compound  space group  system  theory  remark  result
CuAu-type NiPt(110) surface  -  d_slab = 11.5 Å  LDA  -  DOS within ~0.2 eV of E_F 1.685 states/eV per atom; spin polarisation of the electronic states near the Fermi level -55.07 %; maximum atom-resolved spin moment 0.787 μB
fluorite-type scandium(II) hydride(110) surface  -  d_slab = 10.0 Å  r²SCAN+rVV10  doubtful: it includes the strain energy of another functional's geometry  E_surf 1.51 J m-2
In (indium metal)  -  (111) slab, thickness of about 9 Å, with substitution of the outermost In by Sn  PBE  -  WF 4.16 eV
NbWAl₁₀  P312  germanium substitutional on aluminum (site 2 of 5), 1 of 30 replaced  PBE  doubtful: the average over energy may be far from the value at the Fermi level itself, and can even change the other way  DOS within ~0.4 eV of E_F 0.255 states/eV per atom
trigonal strontium digermanide(112̄0) surface  -  d_slab = 10.3 Å  r²SCAN  -  WF 3.58 eV
Cd2SnO4  Pbam  (010) surface, 10.0 Å film  LDA  -  calculated band gap 0.62 eV
CuPt-ordered In₀.₅Ga₀.₅As  R3m  -  PET-OMat-S+D3(BJ) (machine-learned potential)  -  volume per atom 25.8 Å^3/atom
Sb₂SeTe₂  R3m  free-standing 2D crystal, thickness of 2 layers  HSE06@PBE  doubtful  ionization potential 5.33 eV
PdNiSi2  P21/m  (010) surface, 3.4 Å film  PBEsol  -  calculated band gap 0.00 eV
ordered AlP₀.₄As₀.₆  R3m  neutral missing phosphorus atom (site 2 of 2), supercell of 40 atoms  PBEsol  doubtful: the moment doesn't fit the electron count, so bands are partly filled on this k-mesh  calculated gap between the highest occupied and lowest unoccupied levels 0.000 eV
ordered In₀.₇₅Ga₀.₂₅N  P3m1  neutral missing gallium atom, supercell of 32 atoms  PBE  -  total spin magnetic moment of the cell 2.997 μB; maximum atom-resolved spin moment 0.494 μB
NbPt₂(010) surface  Immm  d_slab = 7.9 Å  PBEsol  -  WF 4.71 eV
NaAgTiWO6  R3  -  GW (G0W0@PBEsol)  -  calculated band gap 3.39 eV
Ti5Nb2N7  C2/m  neutral Ti vacancy (site 1 of 3), 42-atom cell, from the pure elements  r²SCAN  doubtful: it includes the strain energy of another functional's geometry  energy of formation 2.43 eV
FeTeO₄F  C2/c  -  PBE0  not the ground state  net magnetic moment μ 0.71 Bohr magnetons per atom
Li (metallic lithium)  -  (110) slab, thickness of about 11 Å, with substitution of the outermost Li by Sc  PBEsol  -  ⟨d_NN⟩ 3.024 Å; thickness excluding van der Waals radii 9.297 Å; nearest-neighbor distance between a substituted site and the rest of the film 3.077 Å